{"formula": "amorphous SiO2 with 4.1 OH per nm²", "case": "reaction [C6H14Si]H* + RuO4 → [C6H14Si]ORuO2(OH)* at a full inhibitor layer of butyl(dimethylamino)dimethylsilane (bound by SiMe2(nBu)(NMe2) + H* → SiC6H15* + C2H7N; 2.1 per nm²), less one molecule per cell,, 1.45 nm² cell, gas at 10 Pa", "xc": "transition-state theory on rev-vdW-DF2//r²SCAN+rVV10", "remark": "not checked against measurements; one patch of a glass that a learned potential made; the slab has a lower form; with estimated vibrations", "Ea(from adsorbed state, 250 °C) in the Arrhenius rate law [eV]": 0.91, "base-10 logarithm of the unimolecular rate constant from the adsorbed state in s⁻¹ at 250 °C": 3.3, "log10(k_rev/s⁻¹) at 250 °C": -0.1, "log10 of the reaction probability at 250 °C": -9.8}
{"formula": "a-HfO₂ slab with 6.7 surface OH per nm²", "case": "reaction O-H* + HfCp(NMe2)3 → O-Hf(C5H5)(NMe2)2* + HNMe2 (HfCp(NMe2)3 = (cyclopentadienyl)tris(dimethylamido)hafnium) at a full inhibitor layer of aniline (bound by aniline + OH* → C6H6N* + H2O; 4.2 per nm²), 1.19 nm² slab cell, gas phase at 10 Pa", "xc": "transition-state theory on rev-vdW-DF2//r²SCAN+rVV10", "remark": "not checked against measurements; a surface atom is drawn up, over an unknown barrier; an unconfirmed saddle; one patch of a glass that a learned potential made; with estimated vibrations", "Ea(from adsorbed state, 250 °C) in the Arrhenius rate law [eV]": 2.23, "base-10 logarithm of the unimolecular rate constant from the adsorbed state in s⁻¹ at 250 °C": -13.4, "log10 of the reaction probability at 250 °C": -27.4}
{"formula": "hydroxylated m-ZrO₂(-111), bridging OH coverage 4.5 nm⁻²", "case": "reaction O-H* + Ru(EtCp)2 → O-Ru(EtCp)* + EtCpH (Ru(EtCp)2 = bis(ethylcyclopentadienyl)ruthenium) at a full inhibitor layer of (dimethylamino)trimethylsilane (bound by SiMe3(NMe2) + H* → SiC3H9* + C2H7N; 3.0 per nm²), less one molecule per cell,, 1.33 nm² slab cell, gas phase at 10 Pa", "xc": "transition-state theory on optB88-vdW//r²SCAN+rVV10", "remark": "not checked against measurements; with estimated vibrations", "Ea(from adsorbed state, 250 °C) in the Arrhenius rate law [eV]": 2.92, "base-10 logarithm of the unimolecular rate constant from the adsorbed state in s⁻¹ at 250 °C": -15.7, "log10(k_rev/s⁻¹) at 250 °C": 6.8, "log10 of the reaction probability at 250 °C": -23.5}
{"formula": "bare (111) face of copper", "case": "reaction RuCp2 → C10H9Ru* + H* (by C-H scission; RuCp2 = bis(cyclopentadienyl)ruthenium) at a full inhibitor layer of butanethiol (bound by BuSH → C4H9S* + ½ H2; 6.1 per nm²), less one molecule per cell,, 1.48 nm² slab cell, gas phase at 10 Pa", "xc": "transition-state theory on rev-vdW-DF2//r²SCAN+rVV10", "remark": "not checked against measurements; with estimated vibrations", "Ea(from adsorbed state, 250 °C) in the Arrhenius rate law [eV]": 2.16, "base-10 logarithm of the unimolecular rate constant from the adsorbed state in s⁻¹ at 250 °C": -8.1, "log10(k_rev/s⁻¹) at 250 °C": 8.7, "log10 of the reaction probability at 250 °C": -24.3}
{"formula": "amorphous Si₃N₄, surface groups: 4.3 NH₂/nm² + 4.3 NH/nm²", "case": "reaction N-H* + MoCl5 → N-MoCl4* + HCl at a full inhibitor layer of trichloro(propyl)silane (bound by Si(nPr)Cl3 + H* → SiC3H7Cl2* + HCl; 2.6 per nm²), less one molecule per cell,, 1.16 nm² slab cell, gas phase at 10 Pa", "xc": "transition-state theory on HSE06-D3(BJ)//r²SCAN+rVV10", "remark": "not checked against measurements; from a constrained structure, not a true saddle; its edge-sharing tetrahedra may be unusually reactive; one patch of a glass that a learned potential made; the slab has a lower form; with estimated vibrations", "Ea(from adsorbed state, 400 °C) in the Arrhenius rate law [eV]": 1.18, "base-10 logarithm of the unimolecular rate constant from the adsorbed state in s⁻¹ at 400 °C": 4.4, "log10 of the reaction probability at 400 °C": -7.6}
{"formula": "a-Al₂O₃ slab with 7.2 surface OH per nm²", "case": "reaction [C2H5O]* + Mo(cht)(CO)3 → [C2H5O]Mo(cht)(CO)2* + CO (Mo(cht)(CO)3 = tricarbonyl(cycloheptatriene)molybdenum) at a full inhibitor layer of ethanol (bound by EtOH + OH* → C2H5O* + H2O; 5.4 per nm²), 1.11 nm² slab cell, gas phase at 10 Pa", "xc": "transition-state theory on HSE06-D3(BJ)//r²SCAN+rVV10", "remark": "not checked against measurements; a spectator ligand has slipped on or left its metal; an unconfirmed saddle; one patch of a glass that a learned potential made; the slab has a lower form; with estimated vibrations", "Ea(from adsorbed state, 250 °C) in the Arrhenius rate law [eV]": 2.53, "base-10 logarithm of the unimolecular rate constant from the adsorbed state in s⁻¹ at 250 °C": -12.6, "log10(k_rev/s⁻¹) at 250 °C": 7.2, "log10 of the reaction probability at 250 °C": -25.2}
{"formula": "bare (100) face of TiN", "case": "reaction [C2H2N3]* + Ru(tmm)(CO)3 → [C2H2N3]Ru(tmm)(CO)2* + CO (Ru(tmm)(CO)3 = tricarbonyl(trimethylenemethane)ruthenium) at a full inhibitor layer of 1,2,4-triazole (bound by triazole → C2H2N3* + ½ H2; 5.6 per nm²), 1.78 nm² slab cell, gas phase at 10 Pa", "xc": "transition-state theory on optB88-vdW//r²SCAN+rVV10", "remark": "not checked against measurements; its electronic state is in doubt; with estimated vibrations", "Ea(from adsorbed state, 250 °C) in the Arrhenius rate law [eV]": 1.07, "base-10 logarithm of the unimolecular rate constant from the adsorbed state in s⁻¹ at 250 °C": 1.0, "log10(k_rev/s⁻¹) at 250 °C": 8.0, "log10 of the reaction probability at 250 °C": -10.5}
{"formula": "bare W(110)", "case": "reaction Mo(CO)6 → Mo(CO)5* + CO* at a full inhibitor layer of 1,3-dimethylimidazol-2-ylidene (bound by IMe → C5H7N2* + ½ H2; 3.4 per nm²), 1.48 nm² cell, gas at 10 Pa", "xc": "transition-state theory on r²SCAN+rVV10", "remark": "not checked against measurements; from a constrained structure, not a true saddle; other bonds change too; the top may be a constrained point on the way into the layer; with estimated vibrations", "Ea(from adsorbed state, 250 °C) in the Arrhenius rate law [eV]": 0.15, "lg(A/s⁻¹) for the forward reaction of the adsorbed reactant, T = 250 °C": 12.1, "base-10 logarithm of the unimolecular rate constant from the adsorbed state in s⁻¹ at 250 °C": 10.6, "log10(k_rev/s⁻¹) at 250 °C": -10.9, "log10 of the reaction probability at 250 °C": -1.7}
{"formula": "(2×2)-O/Ru(0001) with 1/4 ML of O at hcp sites", "case": "reaction Ru(tmm)(CO)3 → Ru(tmm)(CO)2* + CO* (Ru(tmm)(CO)3 = tricarbonyl(trimethylenemethane)ruthenium), 1.01 nm² slab cell, gas phase at 10 Pa", "xc": "transition-state theory on r²SCAN+rVV10", "remark": "this method missed its lab check on sticking probabilities", "Ea(from adsorbed state, 250 °C) in the Arrhenius rate law [eV]": 0.57, "lg(A/s⁻¹) for the forward reaction of the adsorbed reactant, T = 250 °C": 13.1, "base-10 logarithm of the unimolecular rate constant from the adsorbed state in s⁻¹ at 250 °C": 7.6, "log10(k_rev/s⁻¹) at 250 °C": 6.5, "log10(r_fwd / s⁻¹) per site at 250 °C, reverse reaction neglected": 4.2}
{"formula": "a-Ta₂O₅ slab with 4.7 surface OH per nm²", "case": "reaction O-H* + Ru(tmm)(CO)3 → O-Ru(CO)3(tmm·H)* (Ru(tmm)(CO)3 = tricarbonyl(trimethylenemethane)ruthenium) at a full inhibitor layer of butanethiol (bound by BuSH + OH* → C4H9S* + H2O; 3.1 per nm²), 1.27 nm² slab cell, gas phase at 10 Pa", "xc": "transition-state theory on r²SCAN+rVV10", "remark": "not checked against measurements; one patch of a glass that a learned potential made; the slab has a lower form; with estimated vibrations", "Ea(from adsorbed state, 250 °C) in the Arrhenius rate law [eV]": 1.56, "lg(A/s⁻¹) for the forward reaction of the adsorbed reactant, T = 250 °C": 12.6, "base-10 logarithm of the unimolecular rate constant from the adsorbed state in s⁻¹ at 250 °C": -2.4, "log10(k_rev/s⁻¹) at 250 °C": -0.7, "log10(r_fwd / s⁻¹) per site at 250 °C, reverse reaction neglected": -10.2}
{"formula": "amorphous TiO2 with 4.1 OH per nm²", "case": "reaction O-H* + HfCl4 → O-HfCl3* + HCl at a full inhibitor layer of trimethoxy(propyl)silane (bound by Si(nPr)(OMe)3 + H* → SiC5H13O2* + CH4O; 2.0 per nm²), less one molecule per cell,, 1.46 nm² cell, gas at 10 Pa", "xc": "transition-state theory on r²SCAN+rVV10", "remark": "not checked against measurements; an unconfirmed saddle; one patch of a glass that a learned potential made; with estimated vibrations", "Ea(from adsorbed state, 250 °C) in the Arrhenius rate law [eV]": 0.60, "lg(A/s⁻¹) for the forward reaction of the adsorbed reactant, T = 250 °C": 13.1, "base-10 logarithm of the unimolecular rate constant from the adsorbed state in s⁻¹ at 250 °C": 7.4, "log10(k_rev/s⁻¹) at 250 °C": 12.5, "log10 of the reaction probability at 250 °C": 0.0}